Calculated properties

TASK run on In_P near the Al2O3/In-terminated InP(001) interface, 1.1 Å into the InP from interface 2, the lower cation-terminated (001) face of InP against Al2O3, at a site bonded to 4 In (remark: one site in one model; a metastable level in HSE06; includes a wider rearrangement of the stack; the same calculation in HSE06 missed its lab check) finished: transition level above valence band of InP (+2/+1) = 0.75 eV, transition level above valence band of InP (+1/0) = 0.68 eV